DFT results

With MACE-MPA-0 (machine-learned potential), we obtain for CaGe2Zn2 (C2/m, #12) (remark: doubtful; without LO-TO splitting) a highest zone-center phonon of 225 cm⁻¹.

Calculations on LaPtSi3 (Fmm2, #42) with r2SCAN yield a volume of 18.4 Å³ per atom.